DFT results

Calculations on trigonal ordered Ga0.625Al0.375Se0.625S0.375 in P3m1 with SevenNet-l3i5+D3(BJ) (machine-learned potential) yield a lowest zone-center optical phonon frequency (negative if imaginary) of 10.08 cm-1.